Q: What does DFT (PBEsol) give for a neutral Se monovacancy in B2 PuSe (simulation box of 32 atoms)?
A: The density of electronic states g(E) within roughly 0.4 eV on either side of the Fermi level is 2.369 states/eV per atom, the degree of spin polarisation around E_F is 92.07 %, the total spin moment m_s of the cell is 96.82 Bohr magnetons and the maximum spin magnetic moment on a single atom is 5.313 Bohr magnetons.

Q: What does r2SCAN meta-GGA give for Ge substituting for In in InBi (P4/nmm) (1 in 16)?
A: The density of electronic states g(E) within roughly 0.4 eV on either side of the Fermi level is 0.318 states/eV per atom.

Task: estimate the r2SCAN+SOC result for a Si atom occupying a C lattice site in hexagonal C2GaGeHf4 (P-6m2) (site fraction 1/8).
Answer: density of electronic states g(E) within roughly 0.4 eV on either side of the Fermi level 0.326 states/eV per atom

Q: What does r2SCAN meta-GGA give for hexagonal AsN2SbTi4 (P-6m2)?
A: The density of electronic states g(E) within roughly 0.4 eV on either side of the Fermi level is 0.494 states/eV per atom.

Task: estimate the r2SCAN meta-GGA result for a neutral Pd monovacancy in hexagonal Co2Pd (P-62m) (simulation box of 36 atoms).
Answer: density of electronic states g(E) within roughly 0.4 eV on either side of the Fermi level 0.835 states/eV per atom, degree of spin polarisation around E_F -67.37 % and maximum spin magnetic moment on a single atom 2.088 Bohr magnetons

Q: What does HSE03 give for tetragonal CoGaZr4 (P4/mcc)?
A: The density of electronic states g(E) within roughly 0.4 eV on either side of the Fermi level is 1.063 states/eV per atom.

Q: What does HSE06 hybrid DFT give for Zn substituting for Al (site 1 of 3) in AgAl (P3m1) (3.7% Zn)?
A: The density of electronic states g(E) within roughly 0.4 eV on either side of the Fermi level is 0.251 states/eV per atom.

Task: estimate the mBEEF result for hexagonal BCr5Si3 (P63/mcm).
Answer: density of electronic states g(E) within roughly 0.4 eV on either side of the Fermi level 0.581 states/eV per atom, degree of spin polarisation around E_F 1.59 % and maximum spin magnetic moment on a single atom 1.240 Bohr magnetons

Task: estimate the DFT-LDA result for tetragonal CuNb2Ti (P4mm).
Answer: density of electronic states g(E) within roughly 0.4 eV on either side of the Fermi level 1.036 states/eV per atom

Q: What does DFT (PBEsol) give for a N atom occupying a C lattice site (site 3 of 3) in monoclinic C4O3Zr8 (C2/m) (site fraction 1/8)?
A: The density of electronic states g(E) within roughly 0.4 eV on either side of the Fermi level is 0.362 states/eV per atom.

Task: estimate the DFT (PBEsol) result for Y3VO6 (R-3).
Answer: density of electronic states g(E) within roughly 0.4 eV on either side of the Fermi level 0.385 states/eV per atom, degree of spin polarisation around E_F 100 % and maximum spin magnetic moment on a single atom 1.640 Bohr magnetons

Task: estimate the r2SCAN meta-GGA result for a neutral Bi interstitial in Zr6BiSb (Pm-3) (32-atom cell).
Answer: density of electronic states g(E) within roughly 0.4 eV on either side of the Fermi level 0.995 states/eV per atom

Task: estimate the DFT (PBEsol) result for a Sn atom occupying a Ga lattice site (site 3 of 3) in orthorhombic AgGa8Mg2 (Cmmm) (site fraction 1/24).
Answer: density of electronic states g(E) within roughly 0.4 eV on either side of the Fermi level 0.361 states/eV per atom

Task: estimate the r2SCAN meta-GGA result for trigonal Au2KTe2Tl (P-3m1).
Answer: density of electronic states g(E) within roughly 0.4 eV on either side of the Fermi level 0.054 states/eV per atom

Task: estimate the DFT (PBEsol) result for tetragonal BiYZr (I4/mmm).
Answer: density of electronic states g(E) within roughly 0.4 eV on either side of the Fermi level 0.917 states/eV per atom

Q: What does DFT (PBEsol) give for a neutral Ga-on-Sb antisite in Ga4N2AsSb (P-4m2) (32-atom cell) (remark: doubtful)?
A: The density of electronic states g(E) within roughly 0.4 eV on either side of the Fermi level is 0.213 states/eV per atom.

Task: estimate the DFT-LDA result for an Ag atom occupying a Ti lattice site in tetragonal O5Ti4 (I4/m) (site fraction 1/16).
Answer: density of electronic states g(E) within roughly 0.4 eV on either side of the Fermi level 0.375 states/eV per atom

Task: estimate the SCAN+rVV10 result for triclinic C6Hf5Nb4 (P1).
Answer: density of electronic states g(E) within roughly 0.4 eV on either side of the Fermi level 0.347 states/eV per atom

Task: estimate the HSE12s result for orthorhombic La4Mg3 (Cmmm).
Answer: density of electronic states g(E) within roughly 0.4 eV on either side of the Fermi level 1.224 states/eV per atom

Task: estimate the DFT (PBEsol) result for a Nb atom occupying a Mn lattice site (next to 7 Al and 5 Mn) in γ2-Al8Mn5 (site fraction 1/10) (remark: doubtful).
Answer: density of electronic states g(E) within roughly 0.4 eV on either side of the Fermi level 0.669 states/eV per atom, degree of spin polarisation around E_F -7.11 %, total spin moment m_s of the cell 1.847 Bohr magnetons and maximum spin magnetic moment on a single atom 1.444 Bohr magnetons

Task: estimate the DFT-LDA result for HfRuGa5 (P4/mmm).
Answer: density of electronic states g(E) within roughly 0.4 eV on either side of the Fermi level 0.361 states/eV per atom

Q: What does AM05 give for a neutral C interstitial in YScCTe (P63mc) (32-atom cell)?
A: The density of electronic states g(E) within roughly 0.4 eV on either side of the Fermi level is 0.287 states/eV per atom.

Task: estimate the r2SCAN+D3(BJ)-ATM result for Cd substituting for In (site 3 of 3) in In3N2P (Cmc21) (1 in 12).
Answer: density of electronic states g(E) within roughly 0.4 eV on either side of the Fermi level 0.120 states/eV per atom

Q: What does BEEF-vdW give for Sn substituting for As in Pt5GaAs (P4/mmm) (1 in 4)?
A: The density of electronic states g(E) within roughly 0.4 eV on either side of the Fermi level is 0.316 states/eV per atom.